Relaxed structures from a DFT study of Cu on Al's site at the Al core of the 30° Shockley partial in AlAs (F-43m)

They can include metastable forms and reference structures, such as a clean host or a free molecule. Learned potentials proposed many of the starting structures, and made any amorphous part.

The defect in the dipole's cell (Al287As288Cu, charge -1, net moment 1 μB), relaxed in r2SCAN:
576
Lattice="21.4726 -19.6914 0.9582 20.3661 19.6914 -0.876 0 0 16.0645" pbc="T T T"
As 12.514 9.431 -0.388
Al 14.852 10.246 -0.262
Al 28.769 10.233 -0.309
As 17.217 6.145 -0.21
As 24.186 6.13 -0.177
Al 26.5 6.943 -0.229
Al 19.543 6.955 -0.177
As 19.515 9.411 -0.19
As 26.465 9.401 -0.232
Al 21.835 10.225 -0.182
As 14.88 12.701 -0.249
Al 17.208 13.516 -0.155
Al 24.148 13.499 -0.174
Al 24.259 3.671 -0.121
As 21.836 12.683 -0.145
As 17.284 15.971 -0.057
As 24.174 15.959 -0.096
Al 15.237 0.42 0.035
Al 19.606 16.803 -0.04
As 12.993 -0.458 0.125
Al 26.908 -2.868 0.212
As 31.731 -3.545 0.302
Al 13.015 -2.922 0.281
Al 31.67 -6.002 0.43
Al 10.744 -6.31 0.469
As 10.779 -3.897 0.473
As 8.402 -7.015 0.597
Al 6.103 -2.898 0.715
Cu 34.049 -2.826 0.816
As 6.152 -0.424 0.854
Al 3.911 0.447 0.962
As 41.28 -0.424 1.074
Al 38.971 0.398 1.142
As 4.238 2.891 1.211
As 34.199 -0.457 1.336
Al 6.597 3.696 1.273
As 6.658 6.156 1.371
Al 34.546 3.737 1.494
As 34.584 6.192 1.523
Al 9.004 6.955 1.547
As 32.239 3.014 1.648
Al 11.352 10.312 1.588
As 11.44 2.825 1.662
As 13.707 6.148 1.701
Al 29.956 7.002 1.664
As 29.938 9.451 1.681
As 9.598 -0.612 1.759
Al 13.763 3.689 1.779
Al 27.728 3.676 1.83
As 20.708 6.133 1.839
As 27.663 6.14 1.772
Al 23.027 6.947 1.831
Al 16.039 6.964 1.784
As 16.023 9.422 1.758
As 22.994 9.405 1.822
Al 18.351 10.234 1.816
Al 25.309 10.217 1.784
As 25.3 12.675 1.817
As 30.084 -0.424 1.919
As 18.457 2.863 1.887
As 25.421 2.856 1.892
Al 20.778 3.677 1.899
As 18.368 12.691 1.854
Al 20.687 13.512 1.874
Al 23.06 16.805 1.94
As 23.255 -0.423 2.033
Al 18.608 0.41 2.05
Al 25.566 0.397 1.998
As 20.745 15.972 1.963
As 16.303 -0.413 2.098
Al 11.786 0.41 2.053
As 18.76 -16.824 2.222
Al 21.07 -15.99 2.177
Al 21.138 -6.15 2.247
As 21.077 -3.692 2.176
Al 16.437 -2.871 2.208
Al 23.397 -2.877 2.176
Al 30.456 -2.836 2.23
As 21.143 -13.528 2.252
Al 16.524 -12.696 2.316
Al 23.464 -12.706 2.257
As 16.53 -10.238 2.338
As 23.491 -10.245 2.281
Al 18.843 -9.424 2.288
Al 25.82 -9.425 2.319
As 18.821 -6.965 2.268
As 25.814 -6.966 2.288
Al 28.147 -6.135 2.346
As 14.139 -3.706 2.309
As 28.107 -3.68 2.256
Al 32.229 0.652 2.317
Al 14.18 -6.167 2.353
Al 9.565 -3.014 2.399
As 30.504 -10.259 2.456
Al 11.894 -9.456 2.471
As 11.88 -7.005 2.5
As 32.846 -6.901 2.472
Al 7.241 -6.206 2.616
Al 35.185 -6.068 2.675
As 7.256 -3.754 2.672
As 35.274 -3.6 2.748
Al 7.502 0.421 2.74
Al 37.608 -2.876 2.924
As 2.845 -0.421 2.979
Al 0.55 0.419 3.04
As 37.825 -0.418 3.139
Al 35.514 0.39 3.233
As 7.82 2.831 3.266
As 35.672 2.873 3.471
Al 33.432 6.99 3.55
Al 10.188 3.604 3.602
As 10.184 6.088 3.584
As 12.512 9.438 3.622
Al 31.145 3.815 3.685
As 31.102 6.253 3.67
Al 12.512 6.962 3.683
Al 28.78 10.243 3.704
Al 14.844 10.268 3.743
As 14.942 2.861 3.827
As 28.887 2.857 3.829
As 17.212 6.137 3.805
As 24.193 6.134 3.837
Al 19.54 6.951 3.84
Al 26.505 6.955 3.784
As 19.517 9.409 3.825
As 26.472 9.413 3.782
Al 21.838 10.227 3.834
As 14.86 12.737 3.752
Al 24.165 13.51 3.841
As 21.948 2.857 3.915
Al 17.276 3.68 3.876
Al 24.259 3.674 3.892
As 21.849 12.689 3.87
Al 17.2 13.523 3.86
As 24.221 15.976 3.918
As 19.794 -0.419 4.049
As 26.689 -0.422 4.042
Al 22.095 0.401 4.029
Al 28.999 0.375 3.959
As 17.278 15.979 3.974
Al 19.599 16.806 3.988
Al 15.083 0.413 4.073
As 22.224 -16.809 4.179
Al 17.605 -15.993 4.245
Al 24.551 -15.979 4.184
As 17.606 -3.696 4.212
As 24.577 -3.695 4.205
Al 19.914 -2.875 4.176
Al 26.906 -2.87 4.229
As 12.746 -0.425 4.19
As 17.672 -13.526 4.31
As 24.629 -13.519 4.267
Al 19.984 -12.705 4.268
Al 26.962 -12.699 4.327
As 20.002 -10.242 4.294
As 27 -10.235 4.34
Al 22.323 -9.425 4.286
As 15.353 -6.976 4.345
As 22.307 -6.966 4.263
Al 17.661 -6.153 4.278
Al 24.634 -6.152 4.282
As 31.722 -3.568 4.345
Al 12.957 -2.881 4.302
As 13.069 -10.256 4.448
Al 15.374 -9.432 4.357
Al 29.337 -9.407 4.439
As 29.354 -6.934 4.381
Al 10.69 -6.15 4.493
Al 31.689 -6.051 4.457
As 10.645 -3.657 4.504
As 8.395 -6.994 4.612
Al 6.175 -2.897 4.726
Al 34.113 -2.828 4.778
As 6.439 -0.43 4.82
Al 4.095 0.416 4.949
Al 32.278 0.67 4.903
As 41.222 -0.421 5.106
Al 38.923 0.416 5.179
As 4.268 2.874 5.218
As 34.422 -0.426 5.285
Al 6.614 3.683 5.272
As 6.665 6.147 5.375
Al 34.57 3.756 5.498
As 34.593 6.206 5.544
Al 9.006 6.948 5.556
Al 11.35 10.286 5.609
As 11.395 2.795 5.702
As 32.28 3.004 5.669
As 13.693 6.131 5.718
Al 29.951 7.012 5.694
As 29.936 9.458 5.702
Al 13.739 3.665 5.803
Al 27.717 3.682 5.819
As 27.659 6.145 5.786
Al 23.028 6.945 5.845
Al 16.029 6.959 5.794
As 16.015 9.421 5.761
As 22.994 9.402 5.837
Al 18.348 10.23 5.828
Al 25.308 10.213 5.801
As 25.296 12.669 5.838
As 18.463 2.862 5.899
As 25.412 2.857 5.905
Al 20.782 3.676 5.913
As 20.71 6.132 5.853
As 18.367 12.689 5.862
Al 20.689 13.51 5.884
Al 23.068 16.809 5.944
As 30.271 -0.363 5.964
Al 18.622 0.409 6.032
Al 25.532 0.398 6.03
As 20.754 15.97 5.974
As 16.324 -0.42 6.05
As 23.231 -0.425 6.061
As 18.75 -16.812 6.242
Al 21.065 -15.984 6.197
As 21.076 -3.692 6.199
Al 16.437 -2.876 6.207
Al 23.395 -2.878 6.195
As 21.141 -13.522 6.27
Al 16.533 -12.689 6.333
Al 23.462 -12.696 6.274
As 23.494 -10.236 6.297
Al 18.845 -9.421 6.308
Al 25.824 -9.418 6.338
As 18.821 -6.963 6.291
As 25.824 -6.957 6.304
Al 21.138 -6.149 6.266
As 14.139 -3.714 6.286
As 28.13 -3.663 6.269
Al 30.469 -2.796 6.29
Al 11.655 0.396 6.272
As 16.533 -10.232 6.36
As 11.882 -7.01 6.447
Al 14.184 -6.172 6.353
Al 28.159 -6.126 6.366
As 30.5 -10.267 6.471
Al 11.894 -9.459 6.455
As 32.84 -6.93 6.509
Al 7.236 -6.218 6.645
Al 9.537 -3.01 6.637
Al 35.184 -6.139 6.731
As 7.233 -3.77 6.727
As 35.227 -3.68 6.841
Al 37.58 -2.877 6.942
As 2.875 -0.414 6.926
Al 0.574 0.42 7.012
Al 7.367 0.444 6.963
As 37.772 -0.417 7.187
As 9.54 -0.603 7.258
Al 35.466 0.431 7.325
As 7.78 2.864 7.304
As 35.665 2.893 7.494
Al 10.165 3.618 7.633
As 10.173 6.096 7.603
Al 33.426 7.001 7.568
As 12.513 9.427 7.642
Al 31.123 3.757 7.679
As 31.11 6.211 7.678
Al 12.508 6.955 7.701
Al 28.77 10.233 7.724
As 14.965 2.863 7.838
As 28.854 2.882 7.835
As 17.217 6.144 7.814
Al 26.5 6.943 7.803
As 19.515 9.41 7.839
As 26.466 9.401 7.8
Al 14.851 10.239 7.765
Al 21.835 10.223 7.849
As 14.877 12.7 7.784
Al 29.031 0.429 7.918
As 21.944 2.855 7.935
Al 17.286 3.69 7.886
Al 24.258 3.672 7.911
As 24.186 6.13 7.855
Al 19.543 6.953 7.854
As 21.837 12.682 7.885
Al 17.21 13.513 7.874
Al 24.15 13.498 7.858
As 24.175 15.958 7.939
As 26.725 -0.413 8.03
As 17.274 15.971 7.976
Al 19.605 16.804 7.998
As 19.755 -0.416 8.073
Al 15.237 0.42 8.066
Al 22.067 0.398 8.054
As 22.231 -16.81 8.189
Al 24.559 -15.982 8.19
As 17.587 -3.69 8.23
As 24.585 -3.69 8.218
Al 19.898 -2.872 8.191
Al 26.915 -2.864 8.243
As 12.993 -0.458 8.157
Al 17.607 -15.991 8.27
As 17.671 -13.525 8.33
As 24.631 -13.522 8.275
Al 19.984 -12.705 8.287
Al 26.966 -12.712 8.338
As 20.005 -10.243 8.311
Al 22.325 -9.424 8.304
As 22.312 -6.965 8.279
Al 17.65 -6.149 8.296
Al 24.638 -6.148 8.298
Al 13.015 -2.923 8.313
As 26.998 -10.246 8.355
Al 15.363 -9.427 8.376
As 15.337 -6.968 8.365
As 29.344 -6.946 8.403
As 31.693 -3.592 8.388
As 13.048 -10.232 8.467
Al 29.333 -9.42 8.457
Al 10.744 -6.31 8.502
Al 31.677 -6.075 8.49
As 10.779 -3.897 8.505
As 8.402 -7.015 8.63
Al 6.104 -2.899 8.748
Al 34.051 -2.824 8.859
As 6.151 -0.425 8.887
Al 3.91 0.445 8.997
As 41.279 -0.423 9.106
Al 38.974 0.404 9.178
As 4.236 2.889 9.245
As 34.219 -0.382 9.283
Al 6.595 3.692 9.306
As 6.654 6.151 9.404
Al 34.545 3.739 9.53
As 34.584 6.192 9.557
Al 9 6.944 9.581
Al 11.348 10.275 9.63
As 11.439 2.823 9.694
As 32.237 3.013 9.679
As 13.706 6.143 9.732
Al 29.955 7.003 9.699
As 29.938 9.452 9.715
As 9.599 -0.613 9.792
Al 13.763 3.686 9.81
As 27.662 6.141 9.805
Al 16.041 6.955 9.811
As 16.026 9.41 9.781
Al 18.352 10.23 9.846
Al 25.308 10.216 9.816
As 25.301 12.674 9.849
As 18.456 2.863 9.918
As 25.418 2.857 9.923
Al 20.776 3.677 9.931
Al 27.724 3.678 9.862
As 20.707 6.133 9.87
Al 23.026 6.946 9.863
As 22.993 9.404 9.853
As 18.369 12.688 9.882
Al 20.688 13.509 9.904
As 30.081 -0.432 9.954
Al 25.559 0.399 10.031
As 20.741 15.969 9.997
Al 23.058 16.803 9.973
As 16.302 -0.413 10.13
As 23.25 -0.423 10.064
Al 11.787 0.409 10.085
Al 18.607 0.41 10.081
Al 21.071 -15.99 10.212
As 21.074 -3.693 10.206
Al 16.437 -2.871 10.24
Al 23.393 -2.878 10.204
As 18.758 -16.821 10.257
As 21.142 -13.528 10.286
Al 23.464 -12.707 10.29
As 23.49 -10.246 10.314
Al 18.842 -9.424 10.321
As 18.82 -6.966 10.3
As 25.811 -6.969 10.321
Al 21.137 -6.15 10.279
As 14.138 -3.706 10.341
As 28.098 -3.688 10.292
Al 30.43 -2.837 10.336
Al 16.525 -12.697 10.351
As 16.529 -10.239 10.371
Al 25.818 -9.429 10.353
Al 14.18 -6.167 10.386
Al 28.143 -6.144 10.389
Al 9.566 -3.014 10.432
Al 32.218 0.658 10.353
As 30.496 -10.272 10.492
Al 11.894 -9.456 10.506
As 11.88 -7.005 10.534
As 32.84 -6.942 10.531
Al 7.241 -6.207 10.649
Al 35.188 -6.157 10.747
As 7.257 -3.755 10.705
Al 7.501 0.418 10.773
As 35.231 -3.7 10.859
Al 37.586 -2.898 10.956
As 2.84 -0.422 11.013
Al 0.543 0.415 11.078
As 37.816 -0.441 11.164
Al 35.509 0.35 11.289
As 7.818 2.828 11.299
As 35.661 2.841 11.499
Al 10.187 3.598 11.635
As 10.181 6.08 11.618
Al 33.433 6.982 11.588
Al 31.143 3.811 11.72
As 31.102 6.248 11.704
Al 12.511 6.948 11.718
As 12.512 9.419 11.662
Al 28.779 10.243 11.737
As 17.211 6.135 11.837
Al 26.503 6.955 11.817
As 26.471 9.414 11.815
Al 14.852 10.227 11.778
As 14.879 12.678 11.794
As 14.942 2.86 11.86
As 21.947 2.857 11.948
As 28.883 2.855 11.859
Al 17.276 3.679 11.909
Al 24.257 3.675 11.925
As 24.191 6.134 11.869
Al 19.538 6.95 11.872
As 19.516 9.409 11.857
Al 21.837 10.226 11.866
As 21.849 12.687 11.901
Al 17.201 13.51 11.892
Al 24.164 13.509 11.873
As 24.221 15.974 11.949
Al 28.991 0.373 11.999
As 17.255 15.966 12.006
Al 19.58 16.798 12.018
As 19.792 -0.419 12.082
As 26.681 -0.424 12.071
Al 15.083 0.413 12.106
Al 22.093 0.401 12.062
As 22.219 -16.813 12.215
Al 24.548 -15.983 12.219
As 17.605 -3.697 12.244
As 24.562 -3.699 12.233
Al 19.912 -2.875 12.207
As 12.746 -0.426 12.222
Al 17.594 -16.008 12.281
As 17.665 -13.539 12.344
As 24.625 -13.523 12.301
Al 19.978 -12.712 12.302
As 19.997 -10.249 12.326
Al 22.318 -9.43 12.319
As 22.301 -6.97 12.295
Al 17.66 -6.155 12.311
Al 24.627 -6.156 12.315
Al 12.957 -2.881 12.335
Al 26.886 -2.874 12.264
Al 26.958 -12.704 12.361
As 26.994 -10.241 12.374
Al 15.373 -9.434 12.391
As 15.352 -6.978 12.378
As 29.344 -6.945 12.42
As 31.698 -3.589 12.409
As 13.069 -10.262 12.483
Al 29.331 -9.417 12.477
Al 10.689 -6.15 12.526
Al 31.679 -6.072 12.511
As 10.646 -3.657 12.537
As 8.395 -6.994 12.645
Al 6.175 -2.898 12.758
Al 34.09 -2.895 12.92
As 6.437 -0.431 12.852
Al 32.283 0.638 12.945
Al 4.093 0.414 12.981
As 41.206 -0.427 13.138
Al 38.898 0.394 13.225
As 34.418 -0.474 13.332
As 4.267 2.871 13.251
Al 6.612 3.681 13.305
As 6.662 6.144 13.408
Al 34.567 3.724 13.539
As 34.592 6.181 13.578
Al 9.003 6.945 13.59
Al 11.345 10.284 13.644
As 11.395 2.794 13.736
As 32.274 2.98 13.699
Al 29.95 7.01 13.727
As 29.935 9.457 13.734
Al 13.739 3.662 13.838
As 13.694 6.126 13.755
As 27.657 6.144 13.818
Al 16.031 6.951 13.832
As 16.019 9.409 13.804
Al 25.307 10.212 13.834
As 18.462 2.862 13.933
As 25.411 2.856 13.937
Al 20.781 3.676 13.946
Al 27.716 3.681 13.853
As 20.709 6.133 13.886
Al 23.027 6.945 13.878
As 22.992 9.402 13.87
Al 18.348 10.228 13.862
As 18.368 12.686 13.897
As 25.295 12.668 13.87
Al 20.689 13.508 13.916
As 30.26 -0.384 13.987
As 20.751 15.969 13.999
Al 23.065 16.808 13.972
As 16.324 -0.42 14.083
As 23.229 -0.426 14.093
Al 18.622 0.409 14.065
Al 25.531 0.397 14.064
Al 21.053 -15.993 14.231
As 21.072 -3.695 14.231
Al 16.438 -2.877 14.24
Al 23.39 -2.88 14.228
As 18.737 -16.83 14.277
As 21.134 -13.53 14.303
Al 23.456 -12.702 14.307
As 23.488 -10.242 14.33
Al 18.842 -9.426 14.341
As 18.818 -6.967 14.323
As 25.813 -6.964 14.336
Al 21.135 -6.152 14.299
As 14.14 -3.714 14.319
As 28.096 -3.67 14.292
Al 11.655 0.395 14.304
Al 16.528 -12.699 14.368
As 16.53 -10.24 14.393
Al 25.817 -9.423 14.372
Al 14.184 -6.173 14.385
Al 28.145 -6.13 14.404
Al 30.436 -2.825 14.366
As 30.497 -10.273 14.505
Al 11.894 -9.46 14.487
As 11.882 -7.011 14.48
As 32.842 -6.94 14.546
Al 7.235 -6.218 14.677
Al 35.195 -6.151 14.747
Al 9.537 -3.01 14.669
As 7.233 -3.77 14.759
As 35.195 -3.739 14.952
Al 37.525 -2.922 14.987
As 2.872 -0.415 14.957
Al 0.568 0.416 15.042
Al 7.367 0.444 14.995
As 37.755 -0.451 15.231
As 9.54 -0.603 15.29
As 7.781 2.864 15.336
Al 35.435 0.353 15.42
As 35.652 2.843 15.537
As 10.174 6.097 15.636
Al 33.427 6.995 15.598
Al 10.165 3.62 15.666
Al 31.125 3.749 15.711
As 31.111 6.205 15.708
Al 12.508 6.96 15.735
Al 29.037 0.426 15.947
As 14.965 2.863 15.873
As 28.854 2.88 15.865
Al 17.286 3.691 15.921
As 21.945 2.854 15.967
As 19.756 -0.417 16.106
As 26.727 -0.415 16.06
Al 22.068 0.397 16.088
As 22.229 -16.814 16.219
Al 24.557 -15.984 16.221
Al 19.899 -2.872 16.226
Al 17.588 -16.011 16.306
As 24.629 -13.524 16.307
Al 19.976 -12.713 16.32
As 20.001 -10.25 16.343
Al 22.321 -9.428 16.336
As 22.308 -6.968 16.312
Al 17.649 -6.15 16.329
Al 24.634 -6.15 16.331
As 17.587 -3.691 16.263
As 24.578 -3.692 16.252
As 17.664 -13.54 16.362
Al 26.964 -12.712 16.37
As 26.997 -10.246 16.387
Al 15.362 -9.429 16.407
As 15.337 -6.969 16.397
As 29.348 -6.942 16.429
As 13.048 -10.237 16.497
Al 29.331 -9.411 16.487
